We ran PBEsol on Ge1 Mn2 Pd2 Si3 Sr2 in C2 and found that its density is 6.038 g/cm³, its mean distance to the nearest neighbour is 2.588 Å, its lattice constant a is 5.937 Å, its lattice constant b is 10.28 Å, its lattice constant c is 5.904 Å and its β of the conventional cell is 90.24 °.
When Co3 Ni2 Pd1 in P-6m2 ((11-20)-plane biaxial strain: -0.5%) is calculated with r2SCAN+rVV10, the volume is 11.3 Å³/atom.
When Ni2 Ru1 W1 in P4/mmm is calculated with HISS (remark: without LO-TO splitting), the top optical phonon is 271 cm-1.
When Ir1 Mg1 Sc1 Si1 in F-43m is calculated with PBEsol, the hole mass (harmonic mean over directions) is 0.473 m_e, the shear modulus (Hill average) is 47.21 GPa, the Young's modulus (Hill average) is 128.0 GPa, the elastic constant C11 is 172.0 GPa and the elastic constant C12 is 134.7 GPa.
We ran MACE-MPA-0 (machine-learned potential) on PbSnSSe in P2/m (+1.6% biaxial strain in the (010) plane) and found that its energy relative to the unstrained cell is 3.490 meV/atom and its mean in-plane stress, positive in tension is 1.244 GPa.
When Au2 Ba1 Se2 Si1 Te2 in C2 is calculated with HSE12s, the lowest optical phonon at the zone centre (negative if imaginary) is 20.64 cm⁻¹.
When C1 N2 Ta2 W1 in Cm is calculated with r²SCAN, the energy of formation is -0.89 eV/atom.
We ran LDA on Cs3 Cu1 F6 in P-1 (at 4 gigapascals) and found that its calculated band gap is 0.62 eV.
We ran r²SCAN on O12 Sc5 W1 Y1 in P1 and found that its static permittivity is 28.2.
When VCu2 in Cmcm (on the lattice of VAu2) is calculated with HSEsol, the net moment is 0.00 μB/atom.
When In2 N7 Sc3 Y2 in R3m ((0001)-plane biaxial strain: -3%) is calculated with PBEsol, the energy relative to the unstrained cell is 31.36 meV/atom and the mean in-plane stress, positive in tension is -14.09 GPa.
We ran HSE06+D3 on LuScSe2BrCl in Pmm2 (remark: without LO-TO splitting) and found that its top optical phonon is 300 cm-1.